First-principles data

compound  space group  case  method  remark  result
Heusler MgNi2In  -  -  RPBE  not checked against measurements  Sharvin conductance per unit area through the (001) plane 0.931 ×10¹⁵ S/m²; Sharvin conductance per unit area through the (110) plane 0.946 ×10¹⁵ S/m²; Sharvin conductance per unit area through the (111) plane 0.983 ×10¹⁵ S/m²; orientation-averaged ballistic conductance per unit area 0.951 ×10¹⁵ S/m²
cementite-type Pd3Si  -  r2SCAN structure, axes c < a < b  DFT-HSE06  -  Sharvin conductance per unit area through the (001) plane 0.213 ×10¹⁵ S/m²; Sharvin conductance per unit area through the (100) plane 0.236 ×10¹⁵ S/m²; Sharvin conductance per unit area through the (010) plane 0.264 ×10¹⁵ S/m²; Sharvin conductance per unit area through the (110) plane 0.251 ×10¹⁵ S/m²; Sharvin conductance per unit area through the (101) plane 0.237 ×10¹⁵ S/m²; Sharvin conductance per unit area through the (011) plane 0.235 ×10¹⁵ S/m²
LaPt4In  F-43m  r2SCAN structure  DFT-r2SCAN  -  Sharvin conductance per unit area through the (001) plane 0.370 ×10¹⁵ S/m²; Sharvin conductance per unit area through the (110) plane 0.379 ×10¹⁵ S/m²; Sharvin conductance per unit area through the (111) plane 0.372 ×10¹⁵ S/m²
LaOsSi3  No. 107  r2SCAN structure  DFT-PBEsol  -  Sharvin conductance per unit area through the (001) plane 0.524 ×10¹⁵ S/m²; Sharvin conductance per unit area through the (100) plane 0.367 ×10¹⁵ S/m²; Sharvin conductance per unit area through the (110) plane 0.356 ×10¹⁵ S/m²; Sharvin conductance per unit area through the (101) plane 0.399 ×10¹⁵ S/m²; Sharvin conductance per unit area through the (111) plane 0.375 ×10¹⁵ S/m²
Pt9Cu3B5  No. 189  r2SCAN structure  DFT-PBEsol  -  Sharvin conductance per unit area through the (0001) plane 0.493 ×10¹⁵ S/m²; Sharvin conductance per unit area through the (10-10) plane 0.163 ×10¹⁵ S/m²; Sharvin conductance per unit area through the (11-20) plane 0.159 ×10¹⁵ S/m²; Sharvin conductance per unit area through the (10-11) plane 0.462 ×10¹⁵ S/m²
Mg3Ir  No. 185  r2SCAN structure  DFT-HSE06  -  Sharvin conductance per unit area through the (0001) plane 0.434 ×10¹⁵ S/m²; Sharvin conductance per unit area through the (10-10) plane 0.426 ×10¹⁵ S/m²; Sharvin conductance per unit area through the (11-20) plane 0.430 ×10¹⁵ S/m²; Sharvin conductance per unit area through the (10-11) plane 0.473 ×10¹⁵ S/m²
TaRuSi  Ima2  r2SCAN structure, axes c < a < b  DFT-PBEsol  -  Sharvin conductance per unit area through the (111) plane 0.319 ×10¹⁵ S/m²
AuCd-type MoIr  -  r2SCAN structure, axes b < a < c  DFT-HSE06  -  Sharvin conductance per unit area through the (001) plane 0.867 ×10¹⁵ S/m²; Sharvin conductance per unit area through the (100) plane 1.08 ×10¹⁵ S/m²; Sharvin conductance per unit area through the (010) plane 1.12 ×10¹⁵ S/m²; Sharvin conductance per unit area through the (110) plane 1.16 ×10¹⁵ S/m²; Sharvin conductance per unit area through the (101) plane 1.02 ×10¹⁵ S/m²; Sharvin conductance per unit area through the (011) plane 1.09 ×10¹⁵ S/m²
Rh2Sb  No. 62  r2SCAN structure, axes b < a < c  LAK  -  Sharvin conductance per unit area through the (001) plane 0.376 ×10¹⁵ S/m²; Sharvin conductance per unit area through the (100) plane 0.287 ×10¹⁵ S/m²; Sharvin conductance per unit area through the (010) plane 0.352 ×10¹⁵ S/m²; Sharvin conductance per unit area through the (110) plane 0.338 ×10¹⁵ S/m²; Sharvin conductance per unit area through the (101) plane 0.344 ×10¹⁵ S/m²; Sharvin conductance per unit area through the (011) plane 0.369 ×10¹⁵ S/m²
eta-MgZn2  -  r2SCAN structure  DFT-r2SCAN  -  Sharvin conductance per unit area through the (0001) plane 0.428 ×10¹⁵ S/m²; Sharvin conductance per unit area through the (10-10) plane 0.456 ×10¹⁵ S/m²; Sharvin conductance per unit area through the (11-20) plane 0.467 ×10¹⁵ S/m²; Sharvin conductance per unit area through the (10-11) plane 0.466 ×10¹⁵ S/m²
Zr3NiO  No. 63  r2SCAN structure, axes a < c < b  DFT-PBEsol  -  Sharvin conductance per unit area through the (001) plane 0.410 ×10¹⁵ S/m²; Sharvin conductance per unit area through the (100) plane 0.550 ×10¹⁵ S/m²; Sharvin conductance per unit area through the (010) plane 0.402 ×10¹⁵ S/m²; Sharvin conductance per unit area through the (110) plane 0.535 ×10¹⁵ S/m²; Sharvin conductance per unit area through the (101) plane 0.556 ×10¹⁵ S/m²; Sharvin conductance per unit area through the (011) plane 0.444 ×10¹⁵ S/m²
LiGe  No. 141  r2SCAN structure  DFT-r2SCAN  -  Sharvin conductance per unit area through the (001) plane 0.367 ×10¹⁵ S/m²; Sharvin conductance per unit area through the (100) plane 0.419 ×10¹⁵ S/m²; Sharvin conductance per unit area through the (110) plane 0.434 ×10¹⁵ S/m²; Sharvin conductance per unit area through the (101) plane 0.418 ×10¹⁵ S/m²; Sharvin conductance per unit area through the (111) plane 0.433 ×10¹⁵ S/m²
TiPt8  I4/mmm  -  LAK  not checked against measurements  Sharvin conductance per unit area through the (001) plane 1.02 ×10¹⁵ S/m²; Sharvin conductance per unit area through the (100) plane 0.951 ×10¹⁵ S/m²; Sharvin conductance per unit area through the (110) plane 0.940 ×10¹⁵ S/m²; Sharvin conductance per unit area through the (101) plane 1.02 ×10¹⁵ S/m²; Sharvin conductance per unit area through the (111) plane 1.02 ×10¹⁵ S/m²; orientation-averaged ballistic conductance per unit area 0.986 ×10¹⁵ S/m²
B19 AuCd  No. 51  r2SCAN structure, axes b < a < c  DFT-r2SCAN  -  Sharvin conductance per unit area through the (001) plane 0.778 ×10¹⁵ S/m²; Sharvin conductance per unit area through the (100) plane 0.815 ×10¹⁵ S/m²; Sharvin conductance per unit area through the (010) plane 0.810 ×10¹⁵ S/m²; Sharvin conductance per unit area through the (110) plane 0.810 ×10¹⁵ S/m²; Sharvin conductance per unit area through the (101) plane 0.813 ×10¹⁵ S/m²; Sharvin conductance per unit area through the (011) plane 0.791 ×10¹⁵ S/m²
ScPtZn  No. 63  r2SCAN structure, axes a < c < b  DFT-HSE06  -  Sharvin conductance per unit area through the (001) plane 0.556 ×10¹⁵ S/m²; Sharvin conductance per unit area through the (100) plane 0.677 ×10¹⁵ S/m²; Sharvin conductance per unit area through the (010) plane 0.437 ×10¹⁵ S/m²; Sharvin conductance per unit area through the (110) plane 0.655 ×10¹⁵ S/m²; Sharvin conductance per unit area through the (101) plane 0.626 ×10¹⁵ S/m²; Sharvin conductance per unit area through the (011) plane 0.514 ×10¹⁵ S/m²
Hf3Cu4Si4  No. 71  r2SCAN structure, axes a < b < c  DFT-HSE06  -  Sharvin conductance per unit area through the (111) plane 0.391 ×10¹⁵ S/m²
RhSb  Pnma  r2SCAN structure, axes b < a < c  DFT-PBEsol  -  Sharvin conductance per unit area through the (111) plane 0.373 ×10¹⁵ S/m²
Ta2NiSe5  Cmcm  r2SCAN structure, axes a < b < c  r2SCAN+SOC  without dispersion, so weakly bound layers or chains may lie too far apart  Sharvin conductance per unit area through the (001) plane 0.0265 ×10¹⁵ S/m²; Sharvin conductance per unit area through the (100) plane 0.108 ×10¹⁵ S/m²; Sharvin conductance per unit area through the (010) plane 0.0175 ×10¹⁵ S/m²; Sharvin conductance per unit area through the (110) plane 0.105 ×10¹⁵ S/m²; Sharvin conductance per unit area through the (101) plane 0.106 ×10¹⁵ S/m²; Sharvin conductance per unit area through the (011) plane 0.0256 ×10¹⁵ S/m²
NaBa2O  No. 67  r2SCAN structure, axes a < c < b  DFT-HSE06  without dispersion, so weakly bound layers or chains may lie too far apart  Sharvin conductance per unit area through the (111) plane 0.191 ×10¹⁵ S/m²
W3CoB3  No. 63  r2SCAN structure, axes a < b < c  DFT-PBEsol  -  Sharvin conductance per unit area through the (001) plane 0.515 ×10¹⁵ S/m²; Sharvin conductance per unit area through the (100) plane 0.434 ×10¹⁵ S/m²; Sharvin conductance per unit area through the (010) plane 0.347 ×10¹⁵ S/m²; Sharvin conductance per unit area through the (110) plane 0.429 ×10¹⁵ S/m²; Sharvin conductance per unit area through the (101) plane 0.444 ×10¹⁵ S/m²; Sharvin conductance per unit area through the (011) plane 0.429 ×10¹⁵ S/m²
Chevrel phase LiMo6Se8  -  r2SCAN structure  DFT-r2SCAN  -  Sharvin conductance per unit area through the (0001) plane 0.170 ×10¹⁵ S/m²; Sharvin conductance per unit area through the (10-10) plane 0.178 ×10¹⁵ S/m²; Sharvin conductance per unit area through the (11-20) plane 0.172 ×10¹⁵ S/m²; Sharvin conductance per unit area through the (10-11) plane 0.168 ×10¹⁵ S/m²
LaAu  Cmcm  r2SCAN structure, axes a < c < b  DFT-PBEsol  -  Sharvin conductance per unit area through the (001) plane 0.438 ×10¹⁵ S/m²; Sharvin conductance per unit area through the (100) plane 0.455 ×10¹⁵ S/m²; Sharvin conductance per unit area through the (010) plane 0.455 ×10¹⁵ S/m²; Sharvin conductance per unit area through the (110) plane 0.469 ×10¹⁵ S/m²; Sharvin conductance per unit area through the (101) plane 0.483 ×10¹⁵ S/m²; Sharvin conductance per unit area through the (011) plane 0.439 ×10¹⁵ S/m²
Y2BiO2  No. 139  r2SCAN structure  DFT-r2SCAN  -  Sharvin conductance per unit area through the (001) plane 0.0142 ×10¹⁵ S/m²; Sharvin conductance per unit area through the (100) plane 0.318 ×10¹⁵ S/m²; Sharvin conductance per unit area through the (110) plane 0.399 ×10¹⁵ S/m²; Sharvin conductance per unit area through the (101) plane 0.306 ×10¹⁵ S/m²; Sharvin conductance per unit area through the (111) plane 0.391 ×10¹⁵ S/m²
Mg2Au  No. 62  r2SCAN structure, axes b < a < c  DFT-r2SCAN  -  Sharvin conductance per unit area through the (001) plane 0.711 ×10¹⁵ S/m²; Sharvin conductance per unit area through the (100) plane 0.656 ×10¹⁵ S/m²; Sharvin conductance per unit area through the (010) plane 0.693 ×10¹⁵ S/m²; Sharvin conductance per unit area through the (110) plane 0.713 ×10¹⁵ S/m²; Sharvin conductance per unit area through the (101) plane 0.652 ×10¹⁵ S/m²; Sharvin conductance per unit area through the (011) plane 0.715 ×10¹⁵ S/m²
BaCu8As4  No. 87  r2SCAN structure  DFT-HSE06  -  Sharvin conductance per unit area through the (001) plane 0.464 ×10¹⁵ S/m²; Sharvin conductance per unit area through the (100) plane 0.220 ×10¹⁵ S/m²; Sharvin conductance per unit area through the (110) plane 0.226 ×10¹⁵ S/m²; Sharvin conductance per unit area through the (101) plane 0.447 ×10¹⁵ S/m²; Sharvin conductance per unit area through the (111) plane 0.432 ×10¹⁵ S/m²
Li2Pd  No. 191  r2SCAN structure  DFT-HSE06  the lattice has imaginary phonons at 295 K in one or more functionals  Sharvin conductance per unit area through the (0001) plane 0.824 ×10¹⁵ S/m²; Sharvin conductance per unit area through the (10-10) plane 0.435 ×10¹⁵ S/m²; Sharvin conductance per unit area through the (11-20) plane 0.419 ×10¹⁵ S/m²; Sharvin conductance per unit area through the (10-11) plane 0.717 ×10¹⁵ S/m²
CaPd2As2  I4/mmm  r2SCAN structure  DFT-HSE06  -  Sharvin conductance per unit area through the (001) plane 0.603 ×10¹⁵ S/m²; Sharvin conductance per unit area through the (100) plane 0.463 ×10¹⁵ S/m²; Sharvin conductance per unit area through the (110) plane 0.469 ×10¹⁵ S/m²; Sharvin conductance per unit area through the (101) plane 0.488 ×10¹⁵ S/m²; Sharvin conductance per unit area through the (111) plane 0.476 ×10¹⁵ S/m²
AuTlSb  No. 33  r2SCAN structure, axes c < a < b  DFT-PBEsol  without dispersion, so weakly bound layers or chains may lie too far apart  Sharvin conductance per unit area through the (111) plane 0.122 ×10¹⁵ S/m²
PdBi  No. 194  -  DFT-r2SCAN  not checked against measurements  Sharvin conductance per unit area through the (0001) plane 0.699 ×10¹⁵ S/m²; Sharvin conductance per unit area through the (10-10) plane 0.737 ×10¹⁵ S/m²; Sharvin conductance per unit area through the (11-20) plane 0.763 ×10¹⁵ S/m²; Sharvin conductance per unit area through the (10-11) plane 0.718 ×10¹⁵ S/m²; orientation-averaged ballistic conductance per unit area 0.716 ×10¹⁵ S/m²
SrPdSn3  No. 107  r2SCAN structure  DFT-r2SCAN  -  Sharvin conductance per unit area through the (001) plane 0.314 ×10¹⁵ S/m²; Sharvin conductance per unit area through the (100) plane 0.415 ×10¹⁵ S/m²; Sharvin conductance per unit area through the (110) plane 0.414 ×10¹⁵ S/m²; Sharvin conductance per unit area through the (101) plane 0.409 ×10¹⁵ S/m²; Sharvin conductance per unit area through the (111) plane 0.410 ×10¹⁵ S/m²
YPd5Al2  No. 139  r2SCAN structure  LAK  -  Sharvin conductance per unit area through the (001) plane 0.230 ×10¹⁵ S/m²; Sharvin conductance per unit area through the (100) plane 0.380 ×10¹⁵ S/m²; Sharvin conductance per unit area through the (110) plane 0.430 ×10¹⁵ S/m²; Sharvin conductance per unit area through the (101) plane 0.379 ×10¹⁵ S/m²; Sharvin conductance per unit area through the (111) plane 0.423 ×10¹⁵ S/m²
Hf5Pd9P7  No. 38  r2SCAN structure, axes a < c < b  DFT-HSE06  -  Sharvin conductance per unit area through the (001) plane 0.142 ×10¹⁵ S/m²; Sharvin conductance per unit area through the (100) plane 0.171 ×10¹⁵ S/m²; Sharvin conductance per unit area through the (010) plane 0.0960 ×10¹⁵ S/m²; Sharvin conductance per unit area through the (110) plane 0.169 ×10¹⁵ S/m²; Sharvin conductance per unit area through the (101) plane 0.177 ×10¹⁵ S/m²; Sharvin conductance per unit area through the (011) plane 0.141 ×10¹⁵ S/m²